Calculated properties

crystal  case  theory  remark  result
pristine Ti(0001)  surface Ti atom (bonded to H and 9 Ti, and to O of the adsorbate; 0.1 Å above the adsorbate-free surface's top heavy atom; one of 2 alike) beside reacted EtOH (split into C2H5O (on Ti) and H (on Ti)), coverage 0.84 per nm²  r2SCAN on r2SCAN+rVV10 geometries  other products may be lower  Bader atomic charge q(Ti) in the electronic ground state 0.51 e; Bader charge on core-ionised Ti, counting the hole's positive charge -0.18 e
m-ZrO2  Ge at the Zr position adjacent to Ti at the Zr position, charge -2, atom: Ti with 7 O at 1.85 to 2.37 Å, part of the defect  DFT-r2SCAN  -  ground-state q_Bader(Ti) 2.29 e
rutile TiO2  Sc at the Ti position, charge -1, atom: Ti with 6 O at 1.90 to 2.00 Å, 3.0 Å from the defect  DFT-r2SCAN  -  ground-state q_Bader(Ti) 2.33 e; Δq_Bader(Ti) relative to the pristine bulk -0.01 e